Crystal; Functional; Remark; Result
NiSi2 contact to β-Ga2O3 (100); DFT (r2SCAN); -; interface energy E_int 1.51 J/m²
MoSi2 (110) covered by Ti (0001); r2SCAN+rVV10; -; "work of separation 4.69 J/m²; shortest interatomic distance across the interface 2.44 angstrom; contact potential difference V_CPD 0.47 eV"
Y2BiO2 (101)/KAuO2 (011) interface; r2SCAN+rVV10 with HSE06 band edges; this method failed a lab check: a barrier's change between two metals on one substrate; "n-type Schottky barrier 0.48 eV; p-type Schottky barrier 2.42 eV"
amorphous Si0.6La0.4O1.8 on monolayer WSe2; r2SCAN with hybrid band edges; "a learned potential made the glass; this method failed its lab check"; "ΔE_c (barrier for electrons) 2.546 eV; ΔE_v (barrier for holes) 3.045 eV"